Calculated properties

Formula, Symmetry, Case, lab value, Method, Remark, Result
VSe4, P4/mcc, -, -, HSE, -, V/N 21 A^3/atom
BaMgAu2Sn, I-4m2, -, -, GGA-PBEsol, -, single-crystal elastic constant C33 81.56 GPa; single-crystal elastic constant C44 26.19 GPa; Poisson's ratio (Voigt–Reuss–Hill average) 0.359; vL (polycrystal) 3.165 km/s; vt (polycrystal) 1.483 km/s; elastic Debye temperature θD 170.3 K
hexagonal In3PdCu2Y3, "P-62m, No. 189", -, -, HSE, -, bulk modulus 82 GPa
W4Te5Se3, Cm, -, -, LDA, doubtful: it includes the strain energy of another functional's geometry, enthalpy of formation -0.3 eV/atom
hexagonal InAgTi4N2, "P-6m2, No. 187", -, -, r²SCAN, -, crystallographic density Dx 6.590 g/cc; mean nearest-neighbour distance 2.296 angstrom; cell length a 3.039 angstrom; c lattice constant 13.93 angstrom; mean distance between the silver site and the 12 closest atoms 2.979 angstrom
orthorhombic Ir3Ru, "Cmmm, No. 65", -, -, GGA-PBEsol, -, V/N 14 A^3/atom
MgCdZnO3, P3m1, -1.5% uniaxial strain along [1-100], -, r²SCAN, -, cell length a 3.287 angstrom; c lattice constant 8.369 angstrom; crystallographic density Dx 5.243 g/cc; mean nearest-neighbour distance 1.995 angstrom; smallest first-neighbour distance of oxygen 1.939 angstrom; longest O–neighbour distance in the first coordination sphere 2.201 angstrom
Mg2SiSe4, Fd-3m, -, -, OFR2, -, enthalpy of formation -0.8 eV/atom
orthorhombic ordered Cd0.75Zn0.25Se, "Amm2, No. 38", -, -, r²SCAN, without LO-TO splitting, highest Γ-point phonon frequency 195 cm⁻¹
tetragonal HfCl4 (hafnium(IV) chloride), "I-42m, No. 121", -, HfCl4 (P2/c): density 3.9 g/cm³, HSE06+D3, -, crystallographic density Dx 3.054 g/cc; mean nearest-neighbour distance 2.293 angstrom; cell length a 5.642 angstrom; c lattice constant 10.94 angstrom; mean distance between the hafnium site and the 4 closest atoms 2.293 angstrom
rhombohedral MgRbN3O6, "R3, No. 146", -, -, HSE, -, calculated VBM–CBM gap 4.7 eV
cubic ordered Ba0.75Sr0.25Cl2, "Pm-3m, No. 221", -, -, GGA-PBEsol, -, bulk modulus 35 GPa